Simulation summary

## hydroxylated m-HfO2(-111) with terminal and bridging OH coverages of 2.3 and 2.3 nm⁻², surface Hf atom (bonded to 5 O; 1.6 Å below the adsorbate-free surface's top heavy atom) beside the adsorbed product of the step O-H* + (O)2Hf(NEtMe)2* → (O)3Hf(NEtMe)* + HNEtMe (earlier: Hf(NEtMe)4 binds at O-H and loses NEtMe as HNEtMe, then the grafted group loses NEtMe as HNEtMe to another O-H), coverage 0.76 × 10¹⁴ cm⁻²
PBEsol ΔSCF on r2SCAN+rVV10 geometries results
remark: its lab check passed, but had no case like this; the product may have lower forms; less sure for a transition metal in a compound
binding energy offset of the hafnium 4f7/2 photoemission peak from the substrate's own peak: 0.03 eV